DFT results

| Formula | Theory | Remark | Work of separation [J/m²] |
|---|---|---|---|
| Σ85 (920)[001] symmetric tilt grain boundary in fcc Cu | RPBE | not checked against measurements | 1.92 |
| Σ77 (645)[11-2] symmetric tilt grain boundary in CsCl-type RuAl | r2SCAN | not checked against measurements | 4.16 |
| the (21-32) twin boundary in WC-type TaN | r2SCAN | not checked against measurements; the cut leaves faces that lie above the crystal's plain ones | 3.92 |
| Σ27 (552)[1-10] symmetric tilt grain boundary in fcc Rh | PBEsol | not checked against measurements | 4.12 |